DFT results

r²SCAN molecular dynamics gives the recoil ejection of Si from the surface of alpha-cristobalite SiO2 (101) (fluorine coverage: 4.9 atoms/nm²) (32.23 eV Si recoil perpendicular to and away from the surface, site 2.44 Å below the outermost atom, 4 Si–O surface bonds, cell area 1.63 nm², 0 K, one run) a rise of the Si (at 3.71 fs) of 0.54 Å, a rise of the Si (at 7.8 fs) of 1.07 Å, a rise of the Si (at 11.4 fs) of 1.50 Å, a rise of the Si (at 16.03 fs) of 2.02 Å, a rise of the Si (at 21.25 fs) of 2.53 Å and a rise of the Si (at 27.21 fs) of 3.05 Å.